Calculated properties

Ba3SrMo4O16 in P1, triclinic, free holes by r²SCAN + spin-orbit coupling (remark: The holes are so heavy that they may hop rather than move in bands, which the calculation assumes) -> maximum power factor per unit relaxation time (PF/τ) at room temperature 11 ×10¹⁰ W/(m K² s), maximum power factor per unit relaxation time (PF/τ) at 600 K 13 ×10¹⁰ W/(m K² s), maximum power factor per unit relaxation time (PF/τ) at 900 K 13 ×10¹⁰ W/(m K² s)
In4Te3 in Pnnm, holes by r²SCAN + spin-orbit coupling (remark: The undoped crystal's own electrons and holes change the coefficient by 10 μV/K or more up to 10¹⁸ per cm³ at 600 K and up to 10¹⁹ at 900 K, and the second set's often at heavier doping and lower temperature too. Those values, of which some even have their sign reversed, hang on the gap, and on giving electrons and holes the same relaxation time. r2SCAN usually makes a gap too narrow. HSE06 gives these bands a gap of 0.44 eV) -> S at carrier concentration 1e+21 cm⁻³ and T = 300 K 8 μV/K
TlLuTe2 in R-3m, rhombohedral by r²SCAN + spin-orbit coupling (remark: The undoped crystal's own electrons and holes change the coefficient by 10 μV/K or more up to 10¹⁸ per cm³ at 900 K, and the second set's often at heavier doping and lower temperature too. Those values hang on the gap, and on giving electrons and holes the same relaxation time. r2SCAN usually makes a gap too narrow. HSE06 gives these bands a gap of 0.79 eV) -> undoped thermopower at room temperature with ∇T along a 83 μV/K, undoped thermopower at 600 K with ∇T along a -6 μV/K, intrinsic Seebeck coefficient along the c axis at room temperature 881 μV/K
CuHg2BS4 in I-4, tetragonal by DFT-r2SCAN -> root-mean-square displacement of Cu along one axis at 0 K 0.053 Å, root-mean-square displacement of Hg along one axis at 0 K 0.044 Å, root-mean-square displacement of B along one axis at 0 K 0.060 Å, root-mean-square displacement of S along one axis at 0 K 0.049 Å
AuGe(PO4)2 in C2/m, monoclinic by DFT-r2SCAN -> principal EFG component V_zz at the Au site 14.2 ×10²¹ V/m², electric field gradient asymmetry η at the gold nucleus 0.19, Au NQCC (absolute value) 187 MHz, maximum gold nuclear quadrupole resonance (NQR) frequency 94.3 MHz
hexagonal antiperovskite Ba3SbN, native Sb interstitial (Sb_i) by r²SCAN+rVV10 with HSE06 band edges -> E(+1/+2) - E_VBM 0.08 eV
Mg2Ta2FeCoIr2 in P-4m2, tetragonal by r²SCAN + spin-orbit coupling -> MAE per unit volume -5.08 MJ/m³, magnetic anisotropy energy (MAE) -1.9 meV per magnetic atom
ScPtSi in P-6m2, hexagonal by DFT-r2SCAN -> principal EFG component V_zz at the Pt site 37.6 ×10²¹ V/m², electric field gradient asymmetry η at the platinum nucleus 0.00
27R-silicon carbide, conduction-band electrons by r²SCAN + spin-orbit coupling -> S at carrier concentration 1e+18 cm⁻³ and T = 300 K -485 μV/K, S at carrier concentration 1e+19 cm⁻³ and T = 300 K -290 μV/K, S at carrier concentration 1e+20 cm⁻³ and T = 300 K -113 μV/K, S at carrier concentration 1e+21 cm⁻³ and T = 300 K -31 μV/K
LiFeGe2O6 in C2/c, monoclinic by r²SCAN + spin-orbit coupling -> orbital moment μ_L of Fe for spins parallel to [1 0 0.53] 0.014 Bohr magnetons, orbital moment μ_L of Fe for spins parallel to [−0.04 0 1] 0.015 Bohr magnetons
Rb2TcCl6 in I4/mmm by r²SCAN + spin-orbit coupling -> MAE per unit volume 0.0088 MJ/m³, magnetic anisotropy energy (MAE) 0.013 meV per magnetic atom
Na3PaPu2N6 in C2/m, monoclinic by r²SCAN shifted to the HSE06 gap -> coefficient of direct absorption for 589 nm light 34 per μm
Ru(0001) on LaScO3(010) (orthorhombic perovskite structure) by r²SCAN+rVV10 with HSE06 band edges -> φ_Bn 3.00 eV
LiVO2(TeO3) in P212121, orthorhombic, Te-on-vanadium antisite defect (Te_V), growth conditions most conducive to defect formation by r²SCAN with HSE06 band edges -> energy of formation for net charge +1 with the electron chemical potential at the VBM -1.02 eV, energy of formation for net charge 0 with the electron chemical potential at the VBM 1.42 eV, energy of formation for net charge -1 with the electron chemical potential at the VBM 3.25 eV
BaAg2O2 in I41/amd, Ba on Ag's site by r²SCAN with HSE06 band edges -> E_CBM - E(−1/+1) 0.31 eV
Pd2AuSn2 in P-3m1 by DFT-r2SCAN -> Au NQCC (absolute value) 271 MHz, maximum gold nuclear quadrupole resonance (NQR) frequency 136 MHz
B3 beryllium selenide by DFT-r2SCAN (remark: signs depend on the cell's orientation) -> electro-optic tensor element r41 0.33 pm/V
alpha-niobium dioxide, F incorporated on the O sublattice (FO), 16f position, fractional coordinates 0.12, 0.02, 0.75, synthesis conditions most favouring the defect by r²SCAN with HSE06 band edges (remark: further charges may be stable; The perfect crystal gains by a distortion that a defect or a carrier set off in another calculation, so it is probably unstable at 0 K, and these numbers are for the undistorted form) -> formation energy (E_F = E_g/2) 0.12 eV
MgZn2N2 in P-3m1, Mg on Zn's site, in equilibrium with the phases into which the crystal would decompose by r²SCAN with HSE06 band edges -> energy of formation for net charge 0 with the electron chemical potential at the VBM 0.28 eV
Ba2RuIrO6 in R-3m, rhombohedral by r²SCAN + spin-orbit coupling -> μ_orb of Ru (spins ∥ c) 0.018 Bohr magnetons
tellurium dioxide (101) deposited on Ba2ZnN2(001) by r²SCAN+rVV10 with HSE06 band edges -> E_v(film) - E_v(substrate) -2.13 eV, E_c(film) - E_c(substrate) 0.80 eV
Cr(O2)F2 in C2/m, monoclinic by r²SCAN+rVV10 -> principal EFG component V_zz at the Cr site -4.93 ×10²¹ V/m², electric field gradient asymmetry η at the chromium nucleus 0.37, Cr NQCC (absolute value) 17.9 MHz, maximum chromium nuclear quadrupole resonance (NQR) frequency 9.14 MHz, principal EFG component V_zz at the O site 21.6 ×10²¹ V/m², electric field gradient asymmetry η at the oxygen nucleus 0.72
CaCoO(AsO4) in P212121, orthorhombic by r²SCAN+U -> shear modulus G 50.9 GPa, elastic modulus 127 GPa, Poisson ratio (ν) 0.24, mass density 4.30 g/cc, bulk modulus B 78.7 GPa, universal elastic anisotropy (A_U) 0.31
Er5Au2Bi in I4/mcm, tetragonal by DFT-r2SCAN -> principal EFG component V_zz at the Au site -19.6 ×10²¹ V/m², electric field gradient asymmetry η at the gold nucleus 0.59, Au NQCC (absolute value) 259 MHz, maximum gold nuclear quadrupole resonance (NQR) frequency 137 MHz
In0.25Al0.6875Ga0.0625N/Al0.125Ga0.875N on GaN(0001) by HSE06 + spin-orbit coupling (remark: the electron barrier from the first layer into the second missed its lab check) -> E_c(second layer) - E_c(first layer) 0.189 eV
Sr6Pt2Ag in P-31m, trigonal by DFT-r2SCAN -> principal EFG component V_zz at the Ag site -0.17 ×10²¹ V/m²
NiPt9Zn2 in P4/mmm, tetragonal by r²SCAN + spin-orbit coupling -> μ_orb of Ni (spins ∥ c) 0.040 Bohr magnetons, orbital moment per Ni atom (M ∥ a) 0.048 Bohr magnetons
CuSnSbSe3 in P21/m, monoclinic by r²SCAN + spin-orbit coupling (remark: The undoped crystal's own electrons and holes change the coefficient by 10 μV/K or more up to 10¹⁹ per cm³ at 600 K and up to 10²⁰ at 900 K, and the second set's often at heavier doping and lower temperature too. Those values, of which some even have their sign reversed, hang on the gap, and on giving electrons and holes the same relaxation time. r2SCAN usually makes a gap too narrow. HSE06 gives these bands a gap of 0.66 eV) -> undoped Seebeck coefficient at room temperature -2 μV/K, undoped Seebeck coefficient at 600 K -9 μV/K, undoped Seebeck coefficient at 900 K -26 μV/K
B-N glass (46 at.% N, balance B, 2.716 g/cc) by r²SCAN+rVV10 (remark: a learned potential made the glass) -> Young's modulus E 380.567 GPa, ⟨CN⟩ 3.515, mean bond distance 1.540 Å, formation energy -0.832 eV/atom, hydrostatic pressure -1.917 GPa
AgH3C5O3S in P-1, triclinic, 300 K by DFT-r2SCAN -> phonon thermal conductivity 0.91 W/(m K), lattice thermal conductivity κ_pure of isotopically pure material 0.92 W/(m K), phonon thermal conductivity κ_ph in grains of size 100 nm 0.77 W/(m K), thermal diffusivity due to phonons 0.52 mm²/s, C_v-weighted anharmonic phonon linewidth as % of frequency 4.1
MnAu2Zn3 in Cmmm, orthorhombic, Au-197 Moessbauer spectrometry by DFT-r2SCAN -> Mössbauer quadrupole splitting of gold 0.97 mm/s, principal EFG component V_zz at the Au site 8.98 ×10²¹ V/m², electric field gradient asymmetry η at the gold nucleus 0.34
La8Rh2IrPt in P2/m, monoclinic, Ir-193 Moessbauer spectrometry by DFT-r2SCAN -> Mössbauer quadrupole splitting of iridium -4.32 mm/s, principal EFG component V_zz at the Ir site -27.4 ×10²¹ V/m², electric field gradient asymmetry η at the iridium nucleus 0.35